According to RPBE on r²SCAN geometries, Sb diffusing by the vacancy mechanism in tetragonal Ti2CN in #141 (ordered alloy, substitutional on the Ti site, paired with a Ti vacancy) (remark: not checked against measurements; activation energies built on it missed their lab check) has a 3D migration barrier of 4.13 eV and a maximum saddle-point energy of the dopant-moving jumps, with the lowest dopant–vacancy pair as zero of 2.50 eV. According to optB86b-vdW on r²SCAN geometries, Rh diffusing by the vacancy mechanism in cubic RuAl in #221 (replacing ruthenium, with a ruthenium-site vacancy as its partner) (remark: not checked against measurements; activation energies built on it missed their lab check) has a 3D migration barrier of 2.18 eV and a maximum saddle-point energy of the dopant-moving jumps, with the lowest dopant–vacancy pair as zero of 2.15 eV. According to PBEsol on r²SCAN geometries, Mn diffusing by the vacancy mechanism in hexagonal MoP in #187 (replacing molybdenum, with a molybdenum-site vacancy as its partner) (remark: not checked against measurements; activation energies built on it missed their lab check) has a migration barrier within the (001) plane of 3.87 eV, an upper-bound activation energy for migration in three dimensions of 5.45 eV and a maximum saddle-point energy of the dopant-moving jumps, with the lowest dopant–vacancy pair as zero of 2.00 eV. According to PBEsol on r²SCAN geometries, interstitial Ge (Ge_i) diffusion in orthorhombic TiSi2 in #63 (lattice constants a < c < b) (remark: not checked against measurements) has an energy barrier for migration parallel to [001] of 1.37 eV, a migration barrier within the (010) plane of 1.72 eV, a 3D migration barrier of 1.83 eV, a formation energy of the highest transition state for Ge migration, referenced to bulk Ge of 6.02 eV, a relative energy of the true interstitial configuration, referenced to the most stable configuration with the atom on a host site of 1.18 eV and a direct interstitial hopping barrier (no intermediate substitutional configuration) of 1.05 eV. At the PBEsol on r²SCAN geometries level, Mn diffusing by the vacancy mechanism in cubic OsAl in #221 (replacing osmium, with an osmium-site vacancy as its partner) (remark: not checked against measurements; an upper bound; activation energies built on it missed their lab check) shows a 3D migration barrier of 3.01 eV and a maximum saddle-point energy of the dopant-moving jumps, with the lowest dopant–vacancy pair as zero of 2.26 eV. According to RPBE on r²SCAN geometries, interstitial Pt (Pt_i) diffusion in tetragonal Ta4N3 in #139 (vacancy-ordered B1 superstructure) (remark: not checked against measurements; a lower path may be missing) has a migration barrier within the (001) plane of 3.81 eV, an upper-bound activation energy for migration in three dimensions of 4.05 eV and a formation energy of the highest transition state for Pt migration, referenced to bulk Pt of 8.21 eV. According to RPBE on r²SCAN geometries, Na migration by the interstitial mechanism in NbC in Fm-3m (remark: not checked against measurements; the ideal crystal is unstable in this method; sensitive to the numerical settings) has a 3D migration barrier of 1.65 eV, a formation energy of the highest transition state for Na migration, referenced to bulk Na of 10.78 eV and a direct interstitial hopping barrier (no intermediate substitutional configuration) of 0.74 eV. At the PBEsol on r²SCAN geometries level, V migration by the interstitial mechanism in Ti3SiC2 in P63/mmc (remark: not checked against measurements) shows a migration barrier within the (001) plane of 0.91 eV and a formation energy of the highest transition state for V migration, referenced to bulk V of 3.00 eV. At the PBEsol level, Sn migration by the vacancy mechanism in θ-TaN in P-6m2 (path: the lowest for long-range travel, on Ta's site, paired with a vacancy of Ta) (remark: not checked against measurements) shows a diffusion energy barrier of 4.13 eV. At the RPBE on r²SCAN geometries level, interstitial Fe (Fe_i) diffusion in hexagonal HfB2 in #191 (remark: not checked against measurements; a moment differs between the k-meshes; a structure wasn't relaxed in its final electronic state) shows a migration barrier within the (001) plane of 1.72 eV, a 3D migration barrier of 2.16 eV, a relative energy of the true interstitial configuration, referenced to the most stable configuration with the atom on a host site of 1.15 eV and a direct interstitial hopping barrier (no intermediate substitutional configuration) of 0.58 eV. At the optB86b-vdW on r²SCAN geometries level, Sn diffusing by the vacancy mechanism in hexagonal WC in #187 (replacing tungsten, with a tungsten-site vacancy as its partner) (remark: not checked against measurements; activation energies built on it missed their lab check) shows a migration barrier within the (001) plane of 4.10 eV, an upper-bound activation energy for migration in three dimensions of 4.13 eV and a maximum saddle-point energy of the dopant-moving jumps, with the lowest dopant–vacancy pair as zero of 1.33 eV. According to optB86b-vdW on r²SCAN geometries, In migration by the vacancy mechanism in AuAl2 in Fm-3m (on Al's site, paired with a vacancy of Al) (remark: not checked against measurements; activation energies built on it missed their lab check) has a 3D migration barrier of 0.90 eV and a maximum saddle-point energy of the dopant-moving jumps, with the lowest dopant–vacancy pair as zero of 0.64 eV.